DFT results

TiTa2SiC4 (P3m1)
functional: HSE06
elastic constant C33: 366.8 GPa
elastic constant C44: 62.04 GPa
Poisson's ratio (Hill average): 0.316
longitudinal speed of sound in a polycrystal: 6.425 km/s
transverse speed of sound in a polycrystal: 3.335 km/s
elastic Debye temperature: 475.6 K

scheelite ScVO4
functional: r²SCAN
elastic constant C33: 239.6 GPa
elastic constant C44: 50.05 GPa
Poisson's ratio (Hill average): 0.364
longitudinal speed of sound in a polycrystal: 7.606 km/s
transverse speed of sound in a polycrystal: 3.515 km/s
elastic Debye temperature: 538.7 K

Ca2Zn2SiAl (P-6m2)
functional: GGA-PBEsol
elastic constant C33: 45.13 GPa
elastic constant C44: 43.17 GPa
Drude plasma energy (mean over directions): 4.263 eV
Drude plasma energy (in the basal plane): 3.915 eV
Drude plasma energy (along c): 4.887 eV
resistivity times mean free path, ρλ (mean over directions): 15.21 10⁻¹⁶ Ω m²

NaAuI2 (P63/mmc)
functional: GGA-PBEsol
elastic constant C33: 46.44 GPa
elastic constant C44: 1.01 GPa
Poisson's ratio (Hill average): 0.399
longitudinal speed of sound in a polycrystal: 1.696 km/s
transverse speed of sound in a polycrystal: 0.694 km/s
elastic Debye temperature: 67.33 K

Hf2Zr3MoN6 (P-62m)
functional: GGA-PBEsol
elastic constant C33: 557.4 GPa
elastic constant C44: 117.2 GPa
Poisson's ratio (Hill average): 0.269
longitudinal speed of sound in a polycrystal: 6.976 km/s
transverse speed of sound in a polycrystal: 3.925 km/s
elastic Debye temperature: 579.6 K

Ba2CoZnN (P4/mmm)
functional: r²SCAN
elastic constant C33: 230.5 GPa
elastic constant C44: 21.98 GPa
Poisson's ratio (Hill average): 0.282
longitudinal speed of sound in a polycrystal: 4.084 km/s
transverse speed of sound in a polycrystal: 2.249 km/s
elastic Debye temperature: 260.0 K

YGaN2 (P3m1)
functional: GGA-PBEsol
elastic constant C33: 180.8 GPa
elastic constant C44: 29.98 GPa
Poisson's ratio (Hill average): 0.368
longitudinal speed of sound in a polycrystal: 5.801 km/s
transverse speed of sound in a polycrystal: 2.652 km/s
elastic Debye temperature: 364.1 K

SrCuNiP2 (I-4m2)
functional: GGA-PBEsol
elastic constant C33: 169.2 GPa
elastic constant C44: 94.61 GPa
Drude plasma energy (mean over directions): 4.132 eV
Drude plasma energy (in the basal plane): 4.165 eV
Drude plasma energy (along c): 4.066 eV
resistivity times mean free path, ρλ (mean over directions): 17.19 10⁻¹⁶ Ω m²

YScAs (P4/nmm)
functional: GGA-PBEsol
elastic constant C33: 185.3 GPa
elastic constant C44: 55.64 GPa
Drude plasma energy (mean over directions): 2.974 eV
Drude plasma energy (in the basal plane): 3.533 eV
Drude plasma energy (along c): 1.252 eV
resistivity times mean free path, ρλ (mean over directions): 17.79 10⁻¹⁶ Ω m²

Ti3MoN4 (P-6m2)
functional: GGA-PBEsol
elastic constant C33: 828.0 GPa
elastic constant C44: 173.0 GPa
Poisson's ratio (Hill average): 0.242
longitudinal speed of sound in a polycrystal: 9.331 km/s
transverse speed of sound in a polycrystal: 5.442 km/s
elastic Debye temperature: 846.9 K

BaHgSbH (P4/nmm)
functional: GGA-PBEsol
elastic constant C33: 51.05 GPa
elastic constant C44: 24.45 GPa
Poisson's ratio (Hill average): 0.272
longitudinal speed of sound in a polycrystal: 2.952 km/s
transverse speed of sound in a polycrystal: 1.653 km/s
elastic Debye temperature: 190.8 K

MgSc2SnO6 (R3)
functional: GGA-PBEsol
elastic constant C33: 239.5 GPa
elastic constant C44: 78.44 GPa
Poisson's ratio (Hill average): 0.297
longitudinal speed of sound in a polycrystal: 7.519 km/s
transverse speed of sound in a polycrystal: 4.042 km/s
elastic Debye temperature: 596.1 K

WTaPd4 (P4/mmm)
functional: GGA-PBEsol
elastic constant C33: 311.1 GPa
elastic constant C44: 117.3 GPa
Drude plasma energy (mean over directions): 6.198 eV
Drude plasma energy (in the basal plane): 6.790 eV
Drude plasma energy (along c): 4.798 eV
resistivity times mean free path, ρλ (mean over directions): 7.672 10⁻¹⁶ Ω m²

LaHfSbO6 (P312)
functional: GGA-PBEsol
elastic constant C33: 148.8 GPa
elastic constant C44: 57.08 GPa
Poisson's ratio (Hill average): 0.323
longitudinal speed of sound in a polycrystal: 5.498 km/s
transverse speed of sound in a polycrystal: 2.814 km/s
elastic Debye temperature: 386.8 K

HfScB4 (P6/mmm)
functional: HSE06
elastic constant C33: 446.7 GPa
elastic constant C44: 237.0 GPa
Poisson's ratio (Hill average): 0.106
longitudinal speed of sound in a polycrystal: 8.620 km/s
transverse speed of sound in a polycrystal: 5.723 km/s
elastic Debye temperature: 867.5 K

Mo2H (I41/amd)
functional: HSE06
elastic constant C33: 422.3 GPa
elastic constant C44: 71.04 GPa
Poisson's ratio (Hill average): 0.344
longitudinal speed of sound in a polycrystal: 6.242 km/s
transverse speed of sound in a polycrystal: 3.043 km/s
elastic Debye temperature: 456.7 K